[GGA-PBE] Ti3NiSi4 [Pmc21]: lattice parameter a = 3.647 angstrom, unit cell dimension b = 9.616 angstrom, c = 6.555 angstrom
[AM05] TaNbN2 (tantalum niobium nitride) [P-6m2], neutral niobium antisite on the tantalum site (NbTa), 48-atom cell, μi = μi(pure element) (remark: doubtful: it includes the strain energy of another functional's geometry): formation energy = -0.15 eV
[GGA-PBE] Ni4InSb [P-6m2], (11-20) surface, 4.3 Å film: mean density of states in a window of roughly ±0.2 eV centred on EF = 1.152 states/eV per atom
[PET-OMat-S (machine-learned potential)] PtNiGe2 (platinum nickel germanide) [P21/m], (010) surface plane, 3.6-Å-thick slab: surface energy per unit area = 0.82 J/m2
[HSE06@PBE] Ga3InSe2S2 [P3m1]: computed maximum gap around the Fermi energy = 1.711 eV, computed energy gap between occupied and unoccupied states = 1.711 eV
[PET-OMat-S (machine-learned potential)] TiCs2Cl3Br3 [R3m]: lowest zone-center optical phonon frequency (negative if imaginary) = 29.18 1/cm
[GGA-PBEsol] phenacite-type Ge3N4(0001) surface, 6.2-Å-thick slab: E_vac − E_VBM = 6.27 eV
[GGA-PBEsol] intermetallic ZrPt, (001)-cut slab, ≈8 Å thick, Pt → Ni substitution at the outermost Pt sites: mean distance to the closest neighbouring atom = 2.588 angstrom, thickness d from the bottommost to the topmost atom = 6.027 angstrom, first-neighbor distance from a substitutional site to the film's host atoms = 2.557 angstrom